First-principles data

Y4Pt3Ga [Pmm2, #25], -1% biaxial strain in the (001) plane; LDA; electronic DOS in a window of about ±0.2 eV centered on the Fermi energy 0.713 states/eV per atom
CaAuAs [P-6m2, #187]; MS-PBEl; electronic DOS in a window of about ±0.2 eV centered on the Fermi energy 0.254 states/eV per atom; mean Fermi velocity ⟨vF⟩ 4.788 10⁵ m/s
V5Cr3 [P4/mmm, #123], +2% uniaxial strain along [110]; LDA; electronic DOS in a window of about ±0.2 eV centered on the Fermi energy 1.107 states/eV per atom
V3PbC [Cmcm, #63], at 16 GPa; OFR2; electronic DOS in a window of about ±0.2 eV centered on the Fermi energy 0.623 states/eV per atom
LaRuGe3 [I4mm, #107]; r2SCAN; electronic DOS in a window of about ±0.2 eV centered on the Fermi energy 0.375 states/eV per atom
In3Se4 [R-3m, #166]; rVV10; electronic DOS in a window of about ±0.2 eV centered on the Fermi energy 0.188 states/eV per atom; isotropic shear modulus μ (Hill approximation) 18.04 GPa; Hill-averaged Young's modulus 47.07 GPa; C11 83.66 GPa; C12 34.18 GPa; C13 23.62 GPa
Y2Fe3RuGe4 [C222]; PBEsol; electronic DOS in a window of about ±0.2 eV centered on the Fermi energy 0.917 states/eV per atom; spin polarisation in the vicinity of the Fermi level -41.05 %; maximum local spin moment 0.882 μB
Ba2Ag4Sn3P [P-4m2, #115], +3% shear strain between [110] and [001]; GAM; electronic DOS in a window of about ±0.2 eV centered on the Fermi energy 0.473 states/eV per atom
Ag3CuRu2 [Amm2, #38], -0.75% biaxial strain in the (001) plane; PBEsol; electronic DOS in a window of about ±0.2 eV centered on the Fermi energy 1.159 states/eV per atom; maximum local spin moment 0.000 μB; energy relative to the unstrained structure 1.584 meV atom⁻¹; average in-plane stress (σxx + σyy)/2 (tensile > 0) -2.123 GPa
ordered HgS0.25Se0.5Te0.25 [P4mm, #99]; LDA; electronic DOS in a window of about ±0.2 eV centered on the Fermi energy 0.478 states/eV per atom
TaFeNi2 [Amm2]; r2SCAN; electronic DOS in a window of about ±0.2 eV centered on the Fermi energy 0.692 states/eV per atom; spin polarisation in the vicinity of the Fermi level -45.72 %; maximum local spin moment 1.999 μB
MoIrRh3Ni3 [P-4m2, #115]; r2SCAN; electronic DOS in a window of about ±0.2 eV centered on the Fermi energy 1.546 states/eV per atom; isotropic shear modulus μ (Hill approximation) 108.0 GPa; Hill-averaged Young's modulus 286.1 GPa; C11 362.0 GPa; C12 235.4 GPa; C13 216.4 GPa